First-principles data

HfZr3C2Si2 (No. 6)
functional: MACE-MPA-0 (machine-learned potential)
remark: doubtful: the cell and its end members may not have kept one structure
ΔE_mix vs. Pmc21 Zr2CSi and Pmc21 Hf2CSi: -2.896 meV per atom